Calculated properties

At the GGA-PBEsol level, AlSc₄SeS₂ (P2/m, monoclinic) shows an electronic DOS in a window of about ±0.2 eV centered on the Fermi energy of 0.444 states/eV per atom, a Hill-averaged shear modulus GH of 47.22 GPa, a modulus of elasticity (Hill average) of 120.4 GPa, a Voigt-Reuss-Hill Poisson ratio ν_VRH of 0.275, a longitudinal wave speed cL in a polycrystal of 6.256 km/s and a polycrystalline transverse sound velocity of 3.486 km/s.

At the r²SCAN level, Ca4Ni4Al (C2/m) (+1.5% biaxial strain in the (010) plane) (remark: doubtful) shows an electronic DOS in a window of about ±0.2 eV centered on the Fermi energy of 0.504 states/eV per atom.